First-principles data

S2⁻ formation by gas-phase elimination of atomic S from S3⁻, parent molecule: trisulfur by ωB97M-V//ωB97X-D3(BJ) (remark: not checked against measurements) -> dissociation energy at 0 K 3.36 eV
SiCl2I2* ⟶ SiClI2* + Cl* at the Si-terminated (011) facet of IrSi (lattice constants b < a < c) by r2SCAN+rVV10//rev-vdW-DF2 (remark: the same calculation in rev-vdW-DF2 missed its lab check; only an estimate, as no saddle converged) -> activation barrier from the adsorbed reactant 0.86 eV, energy of the transition state relative to the gas-phase reactant -0.02 eV
α-cristobalite SiO2(101) slab with single (Q3) silanols at a coverage of 4.9 nm⁻², C atom (in C3H9O3Si; bonded to 2 H, O and Si) of the adsorbed product of the step O-SiMe3* + O3 → O-SiMe2(CH2-OOOH)* (earlier: SiMe3(NMe2) binds at O-H and loses NMe2 as HNMe2), surface coverage 0.61 nm⁻² by r2SCAN ΔSCF on r2SCAN+rVV10 geometries (remark: its lab check passed, but had no case like this; the product may have lower forms) -> core-level C 1s binding energy (from the vacuum level of the adsorbate-free surface, calibrated to one measured line) 291.35 eV
ZnO (space group #186), wurtzite phase, under uniaxial tensile stress in the [0001] direction by PBEsol -> true tensile stress (at 15% tensile strain) 26.0 GPa, true tensile stress (at 16.5% tensile strain) 27.2 GPa, true tensile stress (at 17.5% tensile strain) 26.9 GPa, true tensile stress (at 18.1% tensile strain) 25.9 GPa, true tensile stress (at 18.8% tensile strain) 6.10 GPa, true tensile stress (at 20% tensile strain) 4.86 GPa
gas-phase dissociative electron attachment e⁻ + GaCl2(NEtMe) → GaCl(NEtMe) + Cl⁻ by r2SCAN-D4//ωB97X-D3(BJ) (remark: not checked against measurements) -> thermochemical threshold energy at 0 K 0.70 eV
loss of OH from GeF3(OH) to give GeF3 in the gas phase by B2GP-PLYP-D3(BJ)//ωB97X-D3(BJ) (remark: not checked against measurements) -> bond dissociation energy at 0 K 4.42 eV
ZnMe2 adsorbed on bare bixbyite In2O3(111), 0.56 intact molecules per nm² by rev-vdW-DF2//r2SCAN+rVV10 (remark: not checked against measurements; at best metastable, as a reacted form is lower in r2SCAN+rVV10) -> adsorption energy (negative if bound) -0.79 eV
InGaZnO4 (space group P2/m), vacancy of O, with its cations ordered, on the O site with 3 In + 1 Zn neighbours at a mean 2.12 Å, net spin 0 μB at charge +2 and 1 μB at charge +1, in a metastable form at charge +2 by DD-r2SCAN (remark: one charge is never the lowest (negative U)) -> transition level above valence band (+2/+1) 3.19 eV, transition level below conduction band (+2/+1) 0.89 eV
hydrogenated amorphous silicon carbonitride (a-SiCN:H, 21 at.% H, Si46N32C26H28 cell), reaction Si-N + NH3 → Si-NH2 + H-N of one molecule with one Si-N bond, at one 1.86 Å bond picked as typical, with the attacked Si bonded to 2 N and 2 C, and the leaving N to 3 Si at angles of 117° and 128° to the bond, with the molecule beside it, before it reacts by r2SCAN+rVV10 (remark: the glass is a bond-switching model; other bonds change too) -> distance from the attacked Si to the leaving N 1.86 Å, distance from the attacked Si to the molecule's N 5.34 Å, distance from the molecule's N to the transferred H 1.03 Å, distance from the leaving N to the transferred H 4.45 Å
α-Al2O3 (space group R-3c), Er on Al's site by DD-RSH-CAM (remark: the carriers may be the host's own) -> emission width at 300 K (electron capture at charge +1) 0.93 eV
Pt(111) with 0.9 Cl per nm² on its terrace, etch step *PtCl + *Cl → PtCl2(g) (the Pt is an adatom, and takes Cl from the terrace), 1.07 nm² cell by transition-state theory on rev-vdW-DF2//r2SCAN+rVV10 (remark: not checked against measurements; its electronic state is in doubt; the products lie above the transition state; the saddle may be that of another motion) -> log10 of the rate constant of crossing the barrier in s⁻¹ (25 °C) 9.9, log10 of the rate constant of crossing the barrier in s⁻¹ (250 °C) 11.3, log10 of the rate constant of crossing the barrier in s⁻¹ (600 °C) 12.0
a-InGaZnO (In:Ga:Zn = 4:1:1), O atom (bonded to 2 In and 1 Zn at 1.94 to 2.07 Å), quenched structure 1, no defects by r2SCAN with semicore states (remark: such values missed their lab check; a learned potential made the glass) -> quadrupole coupling C_Q of ¹⁷O 1.75 MHz
zinc-blende InP (space group #216), phosphorus self-interstitial, lowest-energy structure taken separately for each charge by HSE06 (remark: it may have changed its form) -> change in formation energy at +2% biaxial strain in the (001) plane in the most favourable orientation (charge 0) -268 meV
CHCHCH_ads → CHCHC_ads + H_ads on silicon-terminated TiSi2(111) with the C54 structure by r2SCAN+rVV10//rev-vdW-DF2 (remark: not checked against measurements) -> reaction energy (each species adsorbed separately) 0.42 eV
β-Si3N4, defect pair of an interstitial oxygen atom and an interstitial oxygen atom, lowest-energy structure taken separately for each charge by HSE06 (remark: not checked against measurements) -> transition level above valence band (-1/-2) 2.48 eV, pressure coefficient of the transition level's height above the valence band (-1/-2) -1 meV/GPa, pressure coefficient of the transition level's depth below the conduction band (-1/-2) 14 meV/GPa
(2×1) Si(100) with H on every dimer atom, one each, etch step (*Si)2(*SiH)SiF + HF(g) + H2O(g) → (*Si)(*SiH)SiF2 + *SiH + H2O(g) (HF breaking the Si-Si back bond, with H2O as the proton's relay), 1.18 nm² surface cell by rev-vdW-DF2//r2SCAN+rVV10 (remark: r2SCAN+rVV10 missed its lab check on barriers; a higher saddle may lie on the way; the saddle covers only a later part of the step) -> activation barrier (from the adsorbed state) 1.25 eV, transition-state energy (relative to the separated reactants) 0.43 eV